Calculated properties

Calculations on Br substituting for O in ZnO (charge +1) with DFT (r2SCAN) (remark: such values missed their lab check) yield an initial-state O 1s core-level binding energy shift relative to the pristine crystal, averaged over 3 atoms at 3.3 Å from the defect center (lower value of 2 inequivalent site types at that distance) of 0.41 eV and an oxygen 1s initial-state chemical shift in binding energy, referenced to the perfect lattice and averaged over the 8 atoms in the higher-valued of 2 distinct sets lying 3.3 Å from the centre of the defect of 0.48 eV.